DFT results

Task: estimate the r2SCAN ΔSCF on HSE06 geometries result for an N atom (bonded to 1 Si at 1.87 Å, 1 Al at 1.90 Å and 2 Ga at 1.96 to 1.98 Å; 0.0 Å from the defect's centre; 0.7 Å into the Al0.25Ga0.75N from the interface at the N face (000-1) of Al0.25Ga0.75N) at an N dangling bond (backed by two Ga and one Al) (charge -1; 0.7 Å into the Al0.25Ga0.75N from the interface at the N face (000-1) of Al0.25Ga0.75N) in a stack of Si3N4 on the polar faces of Al0.25Ga0.75N (remark: atoms' shifts narrowly missed their lab check; one small model of the interface; the defect has rebonded away from its first site).
Answer: ΔEB(N 1s) with respect to the mean EB inside the Al0.25Ga0.75N without the defect -0.02 eV

Task: estimate the PBEsol ΔSCF on r2SCAN geometries result for a defect pair of an indium substitutional on gallium and lithium in an interstitial position in GaN (charge +1, atom: N with 1 Li at 1.89 Å, 3 Ga at 1.97 to 1.99 Å and 1 In at 2.12 Å, 1.9 Å from the defect) (remark: such values missed their lab check).
Answer: N 1s core-level shift relative to the perfect crystal 0.39 eV

Q: What does HSE06 ΔSCF on r2SCAN+rVV10 geometries give for an N atom (in a molecule with no bond to the surface; bonded to 2 C and Sn; accepting an H bond from O) of intact adsorbed Sn(NMe2)4 on α-cristobalite SiO2(101) with 2.4 OSiMe3 and 2.4 OH per nm² (coverage 0.61 per nm²) (remark: not checked against measurements; one of several forms of this termination; at best metastable, as a reacted form is lower)?
A: The N 1s core-level shift relative to N bonded to 2 C and Sn in gas-phase Sn(NMe2)4 is -0.06 eV.